Computed values

gaseous GeMeF3, name: trifluoro(methyl)germane by ωB97M-V//ωB97X-D3(BJ) -> contribution of germanium 4p atomic orbitals to the molecular orbital holding the excess electron in the relaxed anion 32 %, contribution of germanium 4s atomic orbitals to the molecular orbital holding the excess electron in the relaxed anion 28 %, contribution of fluorine 2p atomic orbitals to the molecular orbital holding the excess electron in the relaxed anion 24 %, contribution of carbon 2p atomic orbitals to the molecular orbital holding the excess electron in the relaxed anion 6 %, added-electron orbital character not attributable to occupied free-atom shells (geometry-optimized anion) 5 %, r_rms of the extra electron's orbital in the relaxed anion 1.8 Å